DFT results

monoclinic Ca₂V₂O₇ (space group C2/m, No. 12) / r2SCAN / V/N 14.7 Å³/atom
Sc5CN4 (space group I4/m), (001) surface / r2SCAN / work function Φ 4.15 eV
II-Ni₄Nb₂O₉, neutral O vacancy / r2SCAN / vacancy-induced change in total magnetic moment 0.00 Bohr magnetons
hexagonal Np₃Si₅ (space group P6̄2m, No. 189) / r2SCAN / total magnetic moment per atom 0.00 Bohr magnetons per atom
rhombohedral ordered KBr₀.₅Cl₀.₅ (space group R3̄m, No. 166) / r2SCAN / V/N 33.5 Å³/atom
tetragonal ordered BeCd₀.₈₇₅Zn₀.₁₂₅Sn₂P₄ (space group P4̄, No. 81) / r2SCANh / total magnetic moment per atom 0.00 Bohr magnetons per atom
orthorhombic Cs₂ZrSe₃ (space group Cmcm, No. 63) / HSE06 / calculated Eg^dir 2.14 eV / calculated band-gap energy (incl. SOC) 2.12 eV
orthorhombic Nb₃SnC (space group Cmcm, No. 63) / r2SCAN / bulk modulus B0 173 GPa